Calculated properties

With r2SCAN meta-GGA, we obtain for a F interstitial (F$_{i}$) in tungsten (Im$\bar{3}$m) (energetically preferred site, F with 4 neighboring W) a lowest of the three local vibrational mode energies of F (host atoms fixed) of 49 meV, a F LVM energy (middle of 3 modes, fixed host) of 73 meV and an energy of the highest of the three local vibrational modes of F in a frozen host lattice of 73 meV.

With transition-state theory on ωB97M-V//r2SCAN+rVV10, we obtain for the reaction N-H* + Hf(NMe2)4 → N-Hf(NMe2)3* + HNMe2 (Hf(NMe2)4 = tetrakis(dimethylamido)hafnium) at a full inhibitor layer of butanoic acid (bound by nPrCOOH + NH2* → C4H7O2* + NH3; 4.3 per nm²) on amorphous Si$_{3}$N$_{4}$ surface with 4.3 NH$_{2}$ nm⁻² and 4.3 NH nm⁻² (at a gas pressure of 10 Pa, in a 1.16 nm² simulation cell) (remark: not checked against measurements; from a constrained structure, not a true saddle; its edge-sharing tetrahedra may be unusually reactive; one patch of a glass that a learned potential made; the slab has a lower form; with estimated vibrations) a base-10 logarithm of the unimolecular rate constant from the adsorbed state in s⁻¹ at 250 °C of -36.1.

Calculations on the gas-phase dissociative electron attachment e⁻ + In(Me-amd) → In + Me-amd⁻ (Me-amd: N,N'-dimethylacetamidinato) with B2GP-PLYP-D3(BJ)//ωB97X-D3(BJ) (remark: not checked against measurements) yield a 0 K thermochemical threshold energy of 1.65 eV.

With PBEsol ΔSCF on r2SCAN+rVV10 geometries, we obtain for a C atom (in C5H9O2; bonded to 2 O and C) of reacted tBuCOOH (split into C5H9O2 (on Hf) and H (on O)) on ($\bar{1}$11)-oriented monoclinic HfO$_{2}$ after surface hydroxylation (2.3 × 10¹⁴ terminal and 2.3 × 10¹⁴ bridging OH groups/cm²) (at a coverage of 0.76/nm²) (remark: not checked against measurements; other products may be lower; less sure, as electrons probably drifted into a level that the hole pulls down) a core-level C 1s binding-energy shift (relative to C bonded to 2 O and C in gaseous tBuCOOH) of -1.13 eV.